SevenNet-0 (machine-learned potential) predicts that LiMnCl3 [R-3] has a volume per atom of 21.1 Å³ per atom.
r2SCAN+D3(BJ) predicts that a neutral phosphorus vacancy (site 1 of 2) in Sr<sub>4</sub>P<sub>2</sub>ClBr [P2/m, monoclinic] (32-atom host supercell) (remark: doubtful) has a net magnetic moment of the simulation cell (spin only) of 0.000 μ_B and a largest on-site spin moment of 0.000 μ_B.